DFT results

crystal; system; functional; remark; binding energy referenced to interstitial hydrogen 8.3 Å inside the silicon (positive when bound, Fermi level at the silicon valence band edge) [eV]; binding energy EB (reference: H interstitial 8.3 Å into the Si, EF = (EC + EV)/2 in Si, positive means bound) [eV]; H binding energy referenced to an interstitial site 8.3 Å inside the Si (Fermi energy at the CBM of Si, positive if favorable) [eV]
Pt at the Si site with added H near the SiO2/Si(001) interface, interface structure 3; located in Si, interface 1 at a distance of 3.4 Å; DFT (r2SCAN); "one site in one model; not checked against measurements"; 1.08; 1.51; 1.69